Simulation summary

harmonic transition-state theory on optB88-vdW//rev-vdW-DF2 predicts that the surface reaction N2H4(ads) → 2 NH2(ads) on Mo(110) with C6H6 preadsorbed at a coverage of 1.1 nm⁻² (cell cross-section 1.75 nm^2) (remark: the same calculation in rev-vdW-DF2 missed its lab check on clean surfaces' barriers) has a log10 of the forward rate constant in s⁻¹ (200 °C) of 10.3, a log10 of the forward rate constant in s⁻¹ (300 °C) of 10.8, a log10 of the forward rate constant in s⁻¹ (400 °C) of 11.2 and a log10 of the backward rate constant in s⁻¹ (300 °C, per site at unit coverages) of -14.5.